Computed values

When AgSn2Sb3 (space group Cm) is calculated with MACE-MPA-0 (machine-learned potential), the Voigt–Reuss–Hill shear modulus is 6.49 GPa, the Young's modulus (Voigt–Reuss–Hill average) is 18.36 GPa, the Poisson's ratio from the Hill-averaged bulk and shear moduli is 0.415, the vL (polycrystal) is 2.803 km/s, the shear sound speed (polycrystalline) is 1.071 km/s and the Debye temperature ΘD from the average sound velocity is 110.8 K. When Cu2HgSiSTe3 (space group Cm) is calculated with SevenNet-0 (machine-learned potential), the Voigt–Reuss–Hill shear modulus is 12.05 GPa, the Young's modulus (Voigt–Reuss–Hill average) is 32.93 GPa, the Poisson's ratio from the Hill-averaged bulk and shear moduli is 0.366, the vL (polycrystal) is 3.071 km/s, the shear sound speed (polycrystalline) is 1.412 km/s and the Debye temperature ΘD from the average sound velocity is 159.0 K. When B5P2AsSb2 (space group R3m) (R3m-ordered, unlike-pair fraction 12%) is calculated with PET-OMAD-S (machine-learned potential), the Voigt–Reuss–Hill shear modulus is 92.45 GPa, the Young's modulus (Voigt–Reuss–Hill average) is 223.9 GPa, the elastic stiffness c11 is 260.4 GPa, the elastic stiffness c12 is 65.99 GPa, the elastic stiffness c13 is 53.86 GPa and the elastic stiffness c33 is 293.7 GPa. We ran PET-MAD-S 1.6 (machine-learned potential) on TlPbI3 (space group Pnma) and found that its Voigt–Reuss–Hill shear modulus is 7.05 GPa, its Young's modulus (Voigt–Reuss–Hill average) is 18.40 GPa, its Poisson's ratio from the Hill-averaged bulk and shear moduli is 0.305, its vL (polycrystal) is 1.996 km/s, its shear sound speed (polycrystalline) is 1.057 km/s and its Debye temperature ΘD from the average sound velocity is 101.5 K. We ran r2SCAN on Ca2ZnGe (space group Fm-3m) (in the Ca2ZnSn lattice) and found that its Voigt–Reuss–Hill shear modulus is 25.86 GPa, its Young's modulus (Voigt–Reuss–Hill average) is 58.93 GPa, its elastic stiffness c11 is 65.29 GPa, its elastic stiffness c12 is 8.24 GPa, its elastic stiffness c44 is 24.22 GPa and its Poisson's ratio from the Hill-averaged bulk and shear moduli is 0.140. When Ge2Si7C (space group R3m) is calculated with PET-OMat-S (machine-learned potential), the Voigt–Reuss–Hill shear modulus is 57.74 GPa, the Young's modulus (Voigt–Reuss–Hill average) is 141.4 GPa, the elastic stiffness c11 is 159.4 GPa, the elastic stiffness c12 is 45.50 GPa, the elastic stiffness c13 is 41.61 GPa and the elastic stiffness c33 is 196.9 GPa. We ran PET-MAD-S 1.6 (machine-learned potential) on La2SbTe (space group Fd-3m) and found that its Voigt–Reuss–Hill shear modulus is 25.31 GPa, its Young's modulus (Voigt–Reuss–Hill average) is 65.42 GPa, its elastic stiffness c11 is 128.6 GPa, its elastic stiffness c12 is 14.44 GPa, its elastic stiffness c44 is 13.64 GPa and its Poisson's ratio from the Hill-averaged bulk and shear moduli is 0.292. We ran PBEsol on Zr4Se3S (space group C2) and found that its Voigt–Reuss–Hill shear modulus is 84.16 GPa, its Young's modulus (Voigt–Reuss–Hill average) is 209.8 GPa, its Poisson's ratio from the Hill-averaged bulk and shear moduli is 0.246, its vL (polycrystal) is 5.994 km/s, its shear sound speed (polycrystalline) is 3.478 km/s and its Debye temperature ΘD from the average sound velocity is 431.3 K.